## trigonal ScCuSe2 (P3m1, No. 156), (11-20) slab, slab thickness = 15.5 Å
r2SCAN+SOC results
electron affinity (EA): 3.86 eV

## tetragonal Cs2NiBr5 (I4mm, No. 107), (100) slab, slab thickness = 15.0 Å
r2SCAN results
electron affinity (EA): 5.71 eV

## SnGe2Si2 (C2/m), (110) surface, 8.0 Å film, hydrogen-capped
HSE06 results
electron affinity (EA): 3.01 eV

## rhombohedral ordered InP0.25Sb0.75 (R3m, No. 160), (11-20) slab, slab thickness = 4.5 Å
r2SCAN results
electron affinity (EA): 3.65 eV

## tetragonal ordered Cs0.5Li0.5I (P4/nmm, No. 129), (100) slab, slab thickness = 11.0 Å
HSE06 results
electron affinity (EA): 1.63 eV

## Sb2SeTe2 (P21/m), sheet, 1 layer
HSE06+D3 results
electron affinity (EA): 4.25 eV

## monoclinic ordered Mg0.5Cd0.5Se0.5Te0.5 (Cc, No. 9), (010) slab, slab thickness = 17.6 Å
HSE06 results
electron affinity (EA): 3.69 eV

## tetragonal CaSn2S3 (I4/mmm, No. 139), (110) slab, slab thickness = 5.7 Å
HSEsol results
electron affinity (EA): 2.45 eV

## monoclinic SnZnS2 (Cm, No. 8), 2D sheet, 2-layer
r2SCAN+D3(BJ)-ATM+SOC results
remark: doubtful
electron affinity (EA): 4.09 eV

## Cu2CrS4 (I-42m), sheet, 3 layers
r2SCAN+rVV10 results
electron affinity (EA): 5.19 eV

## tetragonal Ba2InO3F (P4/nmm, No. 129), (100) slab, slab thickness = 6.2 Å
optPBE-vdW results
electron affinity (EA): 2.89 eV

## tetragonal ordered In0.75Ga0.25P (I-42m, No. 121), (100) slab, slab thickness = 8.7 Å
r2SCAN results
electron affinity (EA): 4.24 eV

## orthorhombic CaY2Se4 (Imma, No. 74), (110) slab, slab thickness = 11.6 Å
HSEsol+SOC results
electron affinity (EA): 3.41 eV

## Mo2SSe3, Te substituting for Se (site 2 of 3) in a sheet, 1 in 18
OFR2 results
remark: doubtful
electron affinity (EA): 4.18 eV

## hexagonal FrMnBr3 (P6_3/mmc, No. 194), (10-10) slab, slab thickness = 19.8 Å
r2SCAN results
remark: not the ground state
electron affinity (EA): 2.64 eV

## trigonal tristrontium dibismuthide (P-3m1, No. 164), (11-20) slab, slab thickness = 11.2 Å
HSEsol results
electron affinity (EA): 2.93 eV